Calculated properties

Formula; Space group; Case; Functional; Remark; Result
monoclinic hafnium oxide; -; Hf vacancy (V_Hf), charge +1, spin 1/2, about C1 symmetry, nucleus: O with 3 Hf at 2.10 to 2.22 Å and 1 O at 2.19 Å, with the most spin; r²SCAN on HSE06 geometries; "a lower, rearranged state exists; the state is in doubt; in a test radical the isotropic part was over 25% off the all-electron value"; "¹⁷O hyperfine coupling (Axx + Ayy + Azz)/3 -75.2 MHz; ¹⁷O anisotropic hfi parameter (A∥ − a)/2 -98.6 MHz"
TiRuP; P6̄2m; relaxed using the r2SCAN functional; PBEsol; -; "ballistic conductance per unit area across the (0001) plane 0.784 ×10¹⁵ S/m²; ballistic conductance per unit area across the (101̄0) plane 0.333 ×10¹⁵ S/m²; ballistic conductance per unit area across the (112̄0) plane 0.333 ×10¹⁵ S/m²; ballistic conductance per unit area across the (101̄1) plane 0.683 ×10¹⁵ S/m²"
rutile TiO2 with 1 Al for Ti and 1 V for Ti in 16 formula units; -; lowest arrangement found, stress-free, space group Cm, the ideal rutile cell's axes a ≤ b, single domain at 0 K and fixed strain; r²SCAN+rVV10 with PBEsol's Born charges and ε∞; "this method missed its lab check; the cell is polar, so this may be a frozen ferroelectric's response; undoped rutile TiO2 comes out much too soft"; "average total (electronic + ionic) dielectric constant 155; total (electronic + ionic) dielectric constant along a 140; static dielectric constant along b 140; c-axis static dielectric constant 184"
gas-phase ion-pair formation e⁻ + Si(NEt2)(OMe)2 → Si(NEt2)(OMe)⁺ + OCH3⁻ + e⁻; -; -; ωB97M-V//ωB97X-D3(BJ); not checked against measurements; thermochemical threshold at 0 K 9.02 eV
wurtzite AlN with Zn on 12.5% of the cation sites and Zr on 12.5% of the cation sites; -; stress-free, one quasi-random Al36Zn6Zr6N48 cell; PBEsol; -; longitudinal sound velocity v33^D 8.52 km/s
isolated system of one neutral rubidium atom and one neutral yttrium atom; -; Y → Rb (at rest), vs. E_lab, classical scattering on the repulsive part of V(r), lowest state found; scalar-relativistic r²SCAN; not checked against measurements; "stopping cross section due to elastic nuclear collisions at 204 eV 532 eV Å²; stopping cross section due to elastic nuclear collisions at 612 eV 952 eV Å²; stopping cross section due to elastic nuclear collisions at 2040 eV 1620 eV Å²; stopping cross section due to elastic nuclear collisions at 6121 eV 2540 eV Å²"
clean Si(111)-2×2 with adatoms; -; band of the symmetric B-H stretch of BH3 bonded to Si (one mode per cell) at the reacting site after the step B2H6(g) → BH3* + BH3(g) (at an adatom and the nearest rest atom (bare Si and bare Si)), cell covering 1.5 square nanometres; PBEsol; "not checked against measurements; the product may have lower forms"; surface-normal component of the infrared intensity per cell 12 km/mol
TiN (100), bare; -; "reaction [C4H9O3P]H* + RuCp2 → [C4H9O3P]Ru(C5H5)* + CpH (RuCp2 = bis(cyclopentadienyl)ruthenium) at a full inhibitor layer of butylphosphonic acid (bound by BuPO3H2 → PC4H10O3* + ½ H2; 5.6 per nm²), 1.78 nm² supercell, gas pressure 10 Pa"; transition-state theory on r²SCAN+rVV10; "not checked against measurements; from a constrained structure, not a true saddle; its electronic state is in doubt; with estimated vibrations"; "Arrhenius activation energy of the surface reaction starting from the adsorbed state at 250 °C 8.93 eV; log10 of the pre-exponential factor for the reaction from the adsorbed state in s⁻¹ at 250 °C 12.8; log10 of the rate constant from the adsorbed state in s⁻¹ at 250 °C -73.3"
MoP (112̄2) twin boundary (WC type); -; -; r²SCAN + Landauer transport; this method missed its lab check on pure metals' clean boundaries; "resistance-area product 2.08 fΩ m²; mean electron reflection probability 59.2 %; Landauer conductance per unit area 0.2845 ×10¹⁵ S/m²"
amorphous In-Ga-Zn-O (In:Ga:Zn = 1:2:1); -; Ga atom (bonded to 4 O at 1.84 to 2.00 Å), non-defective cell, melt-quench realization 2; HSE06 on r²SCAN geometries; "such values missed their lab check; a learned potential made the glass"; NQCC C_Q for Ga-71 26.2 MHz
hydroxylated m-ZrO₂(1̄11) with 4.5 × 10¹⁴ bridging OH/cm²; -; reaction Mo(CO)6 → MoC6O6* (in which its C bonds to the surface's O), 1.33 nm² supercell, gas pressure 10 Pa; transition-state theory on rev-vdW-DF2//r²SCAN+rVV10; "this method missed its lab check on sticking probabilities; with estimated vibrations"; log10 of the rate constant from the adsorbed state in s⁻¹ at 250 °C 4.4
gas-phase dissociation Ir(MeCp)(CO)2 → Ir(CO)2 + MeCp; -; -; ωB97M-V//ωB97X-D3(BJ); not checked against measurements; bond dissociation energy D_0 3.99 eV
wurtzite AlN alloyed with Zn and V at 4.17% and 2.08% of the cation sites, respectively; -; fully relaxed, single Al₄₅Zn₂VN₄₈ SQS, single domain; LDA; the same calculation in r2SCAN+rVV10 missed its lab check; "piezoelectric charge coefficient (d33) 6.3 pm/V; piezoelectric charge coefficient (d31) -2.6 pm/V; piezoelectric charge coefficient (d15) -3.1 pm/V; piezoelectric strain coefficient d33,f of a laterally clamped film, along c 4.65 pm/V"
reaction Ru(C2H5)Cp(CO)2(g) + 7 (CH3)2NNH2(g) → Ru(s) + 7 CH3NCH2(g) + 7 HCN(g) + 2 CO(g) + 12 H2(g); -; -; CCSD(T) with measured sublimation enthalpies; -; ΔH(298 K) of reaction 9.32 eV
rutile-type TiO₂ with 1 Sn substituted for Ti per 8 formula units; -; commensurately strained (101) thin film on SnO₂, film space group P1, in the ideal rutile frame; PBEsol; "not checked against measurements; for one orientation of the dopants"; "cell parameter a 4.777 Å; b 4.769 Å; unit cell parameter c 2.951 Å; V/f.u. 33.57 Å³; greatest deviation of any interaxial angle from 90° 3.1 degrees"
CaPtSi; P2₁3; relaxed using the r2SCAN functional; PBEsol; -; ρλ at constant λ 37.0 ×10⁻¹⁶ Ω m²
HfO2/SiO2 on Si(001); -; "Si atom (bonded to 3 Si at 2.35 to 2.42 Å; 0.0 Å from the defect's centre; 0.4 Å into the Si from the Si/SiO2 interface at the channel's lower face) at a Si dangling bond (backed by three Si) (charge -1; 0.4 Å into the Si from the Si/SiO2 interface at the channel's lower face) in a stack"; r²SCAN ΔSCF on HSE06 geometries; "atoms' shifts narrowly missed their lab check; one small model of the interface; the frozen core made Si's shifts 12% too large in test molecules"; Si 2p BE shift vs. the same atom without the defect -1.43 eV
SiH2(NEt2)2 adsorbed on bare C54-TiSi2(001); -; adsorbed as the whole molecule, 0.64 per square nanometre; rev-vdW-DF2; "not checked against measurements; partly dissociated, with a bond stretched by over 18%; the thin slab distorts; the surface is metastable, as it has a lower form"; adsorption energy E_ads (negative = exothermic) -1.73 eV
gaseous Al(O2CH); -; name: (formato)aluminium; CCSD(T)//ωB97X-D3(BJ); "not checked against measurements; the ion is at best metastable"; "adiabatic electron affinity (AEA) for forming the rearranged anion 0.11 eV; VDE (rearranged anion) 0.53 eV"
a-InGaZnO₄ model prepared by cooling at 270 K/ps; -; "Ga atom (neighbours O at 1.84, 1.86, 1.86 and 1.88 Å; nearest metal In at 3.01 Å), non-defective cell, melt-quench realization 1"; r²SCAN; "not checked against measurements; a learned potential made the glass"; initial-state contribution to the Ga 1s binding energy shift from the average over Ga atoms in the defect-free film -0.03 eV
CdTe (cadmium telluride); F4̄3m; 1/6[112̄](111) slip, glide set, ε⊥ = +3% (tension positive), work against the corresponding fixed normal stress included; LDA on r²SCAN geometries; not checked against measurements; "unstable stacking fault energy γ_usf with relaxation only normal to the slip plane 529 mJ/m²; γ-surface energy at the full slip vector, atoms relaxed only perpendicular to the slip plane 14.1 mJ/m²"
alpha-quartz silica; -; B incorporated on the Si sublattice neighboring Mg incorporated on the Si sublattice (B_Si–Mg_Si), charge -2, spin 1/2, about C1 symmetry, nucleus: Si with 4 O at 1.59 to 1.64 Å, 3.73 Å from the atom with the most spin; r²SCAN on HSE06 geometries; -; Voronoi spin population of the atom 0.000 electrons
reaction Rh(acac)(CO)2(g) → Rh(s) + 13/4 C(s) + 2 CO2(g) + 7/4 CH4(g); -; acac: acetylacetonate; rev-vdW-DF2; this method missed its lab check, putting depositions too far uphill; "ZPE-uncorrected reaction energy (electronic energies only) -2.56 eV; reaction free energy at 200 °C with each gas at 1 bar -4.16 eV; reaction free energy at 300 °C with each gas at 1 bar -4.47 eV; reaction free energy at 400 °C with each gas at 1 bar -4.76 eV"
AlB2-type CaGa₂; P6/mmm; relaxed using the r2SCAN functional; HSE06; the lattice has imaginary phonons at 295 K in one or more functionals; average Fermi velocity 7.58 ×10⁵ m/s